Simulation summary

Calculations on tetragonal Co2PtSn (I-4m2, No. 119) with r2SCAN (remark: the magnetic order is undecided) yield a largest atomic magnetic moment of 1.87 μ_B, a saturation magnetic polarisation J_s of 0.00 T, a modulus of the electron spin polarization P(E_F) of 0.00 % and an E(lowest non-FM order) − E(FM) of 0.0 meV per magnetic atom.
With r2SCAN+U, we obtain for CaBiFeO4 (Pca21) a ΔH_f of -2.02 eV atom⁻¹.
Calculations on KCN (Cc) with r2SCAN yield a bulk modulus K of 16 GPa. Experimentally, KCN (NaCl type, Fm-3m) has a bulk modulus of 14.3 GPa.
Calculations on trigonal GaTiAsO6 (P321, No. 150) with r2SCAN+rVV10 yield a mass density of 5.51 g/cm³, an energy above the convex hull of competing phases of -15 meV per atom and an atomisation energy per atom of 5.40 eV atom⁻¹.
Calculations on tetragonal FeO (I-4m2, No. 119) with r2SCAN yield a computed E_g of 0.11 eV.
Calculations on LaAgRuO4 (P21/c) with r2SCAN yield a ΔH_f of -1.75 eV atom⁻¹.
With r2SCAN+rVV10, we obtain for monoclinic Pb5SnO8 (P2/m, No. 10) a magnetization M of 0.00 μB per atom.
With diffusion Monte Carlo on cohesion (with LDA's fixed nodes), we obtain for YScO3 (R3c) a DMC cohesive energy of 7.20 eV atom⁻¹.
Calculations on trigonal Sr2YMn2FeO9 (P3, No. 143) with r2SCAN+U yield a V/N of 11.2 Å³ per atom.
With r2SCAN, we obtain for the (110) facet of tetragonal BaCo8RuSi4 (I4/mcm, No. 140) an E_vac − E_F of 2.93 eV.
With r2SCAN, we obtain for MgCdSi (F-43m) a ΔH_f of -0.03 eV atom⁻¹.
With r2SCAN, we obtain for W2CuSn (R-3m) a magnetization M of 0.00 μB per atom.
With PBEsol, we obtain for orthorhombic SrCoN (Pbcm, No. 57) a modulus of elasticity in shear of 37 GPa and a Young's modulus E of 93 GPa.
With r2SCAN, we obtain for the (001) facet of tetragonal Li9Be2As2O2Cl3 (I4/mmm, No. 139) a surface energy σ of 0.25 J m⁻².
With r2SCAN, we obtain for tetragonal LaYCo2C2 (P42/mcm, No. 132) a V/N of 16.4 Å³ per atom.
With r2SCAN+U, we obtain for orthorhombic CuPdO2 (Pmna, No. 53) a computed minimum direct band gap of 1.53 eV.